Simulation summary

We ran PBEsol+DMFT on a neutral S vacancy defect (Va_S) (next to 1 V and 2 W) in orthorhombic NbWV2S8 (Pmm2, No. 25) (cell size N_atoms = 24) and found that its largest lasting moment of a d shell in the paramagnet is 0.756 μB and its largest instantaneous moment of a d shell is 1.915 μB.